Calculated properties

Within transition-state theory on optB88-vdW//r²SCAN+rVV10 (no better than guessing on published processes), the initial uptake of tetrakis(dimethylamido)hafnium after the inhibitor butanal (100 Pa; a layer with a one-molecule gap in each cell wherever it stays) on bare W(110) versus hydroxylated monoclinic ZrO2(-111), with 4.5 bridging OH per nm² (precursor at 10 Pa) (remark: r2SCAN+rVV10 missed its lab check on sticking probabilities; first steps on ideal surfaces, not a film's selectivity; the limits are for a further step that takes 1 s or no time; this approach missed its lab check on selectivity; uptake on W(110) may be too high; uptake on ZrO2 is rough) is found to have a lower bound on log10(r_uptake on W(110) / r_uptake on ZrO₂) at 150 °C of -5.0, a lower bound on log10(r_uptake on W(110) / r_uptake on ZrO₂) at 250 °C of -6.1, a lower bound on log10(r_uptake on W(110) / r_uptake on ZrO₂) at 350 °C of -6.8, an upper estimate of log10 of the uptake rate on W(110) relative to ZrO₂ at 150 °C of -2.7, an upper estimate of log10 of the uptake rate on W(110) relative to ZrO₂ at 250 °C of -4.3 and an upper estimate of log10 of the uptake rate on W(110) relative to ZrO₂ at 350 °C of -5.3.